Calculated properties

Crystal  Case  Functional  Remark  Reaction barrier measured from the adsorbed reactant [eV]
the reaction CH3C(C)CH3* → CH3C(C)CH2* + H* on Ru(0001)  -  r2SCAN+rVV10//rev-vdW-DF2  the same calculation in rev-vdW-DF2 missed its lab check  0.73
reaction Mo((CH3)3CN)2(N(CH3)2)2* → Mo((CH3)3CN)(N(CH3)2)2* + (CH3)3CN* on Mo(110) precovered with 9.1 NH per nm²  slab area 1.75 × 10⁻¹⁴ cm² per cell  rev-vdW-DF2  this method missed its lab check on clean surfaces' barriers; it may split as it lands; the layer rearranges into a higher form than its reference, and a lower one may exist  1.37